Computed values

Within HSE06 on r2SCAN+rVV10 geometries, a slab model of the tetragonal Hf0.5Zr0.5O2 (001) surface (P42/nmc, free-standing, 4 cation layers) (Miller indices referred to a 3.6 × 3.6 × 5.2 Å cell, alternating Hf and Zr planes, 2 O each replaced by 2 F per surface per 26 Å² cell) (remark: not checked against measurements; the film left that phase as it relaxed, and what it became depends on the search; the bare film is only metastable) is found to have a reaction energy ΔE_r of the pristine film with HF, releasing H2O, per O replaced by 2 F (negative if favourable) of -2.132 eV.

Within PBEsol on r2SCAN+rVV10 geometries, a free-standing (011) film of 8 cation layers cut from polar orthorhombic (Pca21) ZrO2 (polar axis c, with 1 × (OH⁻ added on the positive face and H⁺ added on the negative face) per 38 Å² cell) (remark: not checked against measurements; the bare film is only metastable) is found to have a H2O uptake energy of the bare film, normalised to the number of charge pairs placed on its faces (negative if favourable) of -2.476 eV.

Within PBEsol on r2SCAN+rVV10 geometries, an unsupported (101) nanosheet comprising 12 cationic layers of orthorhombic Pca21-HfO2 (polar axis along c, 3 H2O adsorbed on each surface and 1 H⁺ transferred from the positive to the negative surface per 36 Å² cell) (remark: not checked against measurements; the bare film is only metastable) is found to have a total adsorption energy E_ads of H2O per cell, referenced to the clean film (negative = exothermic) of -10.456 eV.